Simulation summary

compound	space group	case	method	remark	substitution energy [eV]
CrV3Zr2	R-3m	Na_Zr defect, 1 out of 8	r²SCAN+SOC	-	3.56
Nb5Te	C2/m	I_Te defect, 1 out of 4	r²SCAN+D3(BJ)	-	1.73
zinc sulfide (ZnS)	P3m1	Fe_Zn defect (site 1 of 8), 1 out of 24	MACE-MPA-0 (machine-learned potential)	-	1.43
CoSiTa	F-43m	Nb_Ta defect, 1 out of 8	DFT-HSE06	doubtful: it includes the strain energy of another functional's geometry	-0.02
GaMn8Ti3	P3m1	Zr_Ti defect (next to 12 Mn and 4 Ti), 1 out of 9	DFT-HSE06	doubtful: the cells may differ in a second way, such as a distortion that only some of them made, so their differences needn't come from the stated change	0.02
ordered CsNa0.5Li1.5As	Pm	Hg_Na defect, 1 out of 4	r²SCAN+D3(BJ)	doubtful: it includes the strain energy of another functional's geometry	0.80
ZrNiSi	Imm2	Nb substituting for Zr (site 1 of 2), 1 in 8	rev-vdW-DF2	doubtful: it includes the strain energy of another functional's geometry	0.68
Ca2Fe2Ge2N	C2/m	C_N defect, 1 out of 4	DFT-r2SCAN	-	1.22
CdSbP	C2	Sn substituting for Sb, 1 in 8	DFT (LDA)	doubtful: it includes the strain energy of another functional's geometry	0.61
4H-tin disulfide	-	Cd_Sn defect, 1 out of 18	PET-OMat-S+D3(BJ) (machine-learned potential)	-	1.91
CaO5V2	P21/m	P_O defect (next to 3 V), 1 out of 20	DFT-PBEsol	doubtful: it relaxed to a cell whose proportions differ from the given one's by over 8%	5.44
Ge4Ni6Sc	P-6m2	In_Ge defect (9-fold site), 1 out of 12	DFT-r2SCAN	-	1.44
LiO6Pb2Tl	R3	Sc_Pb defect (site 2 of 2), 1 out of 8	PET-OMat-S (machine-learned potential)	-	-5.26
MoAl5	R-3c	Zn substituting for Mo, 1 in 8	AM05	doubtful: it includes the strain energy of another functional's geometry	2.71
α-Ti	P63/mmc	Fe substituting for Ti, 1 in 36	DFT-PBEsol	-	0.48
S7TaTeW3	P1	Cl_S defect (site 3 of 7), 1 out of 14	DFT (LDA)	doubtful: it includes the strain energy of another functional's geometry	-0.35
C3Ge4Si7	P1	Bi_Si defect (site 6 of 7), 1 out of 14	r²SCAN+SOC	doubtful: it includes the strain energy of another functional's geometry	1.99
In5Pt	Fmmm	Zn_In defect (site 2 of 3), 1 out of 20	OFR2	doubtful: it includes the strain energy of another functional's geometry	0.24
MoMnGaC	P63mc	Si substituting for C, 1 in 8	DFT-PBEsol	-	1.59
Hf2MnRh	P4/mmm	Cu_Mn defect, 1 out of 8	DFT-r2SCAN	-	0.41
KInBr3	P-3	Rb substituting for K (9-fold site), 1 in 8	DFT (LDA)	doubtful: it includes the strain energy of another functional's geometry	-0.08
Sn2Ta5V	P-4m2	Sb_Sn defect, 1 out of 8	DFT-PBEsol	-	-0.32
Cu4Sc3Y	P4/mmm	Nb_Sc defect (site 3 of 3), 1 out of 12	PET-OMat-S (machine-learned potential)	-	1.21
C4Hf3Mo	P-1	Si_C defect (next to 5 Hf and 1 Mo), 1 out of 16	DFT-HSE06	-	3.36
ordered GaP0.4As0.4Sb0.2	C2	Si_Ga defect (next to 2 As and 2 P), 1 out of 15	DFT-r2SCAN	-	1.83
antifluorite Mg2Ge	Fm-3m	Hf substituting for Mg, 1 in 16	SevenNet-l3i5 (machine-learned potential)	-	0.84
Nb2Rh3Ta	P4/mmm	W_Ta defect, 1 out of 4	DFT-r2SCAN	-	0.72
Ca8As5P	I-4	Si substituting for As (site 1 of 2), 1 in 10	DFT-HSE06	-	2.06
cubic antiperovskite Ba3OSn	-	S_O defect, 1 out of 8	DFT-r2SCAN	doubtful	2.03
Cu3AsSe4	I-42m	Ru substituting for Cu (site 2 of 2), 1 in 12	DFT-r2SCAN	-	0.87
Al2CeZn2	I4/mmm	Ag_Zn defect, 1 out of 10	PET-OMat-S (machine-learned potential)	-	0.30
Cu2NiZn3	P-3m1	Pt_Cu defect (site 3 of 3), 1 out of 12	DFT-HSE06	doubtful	-1.10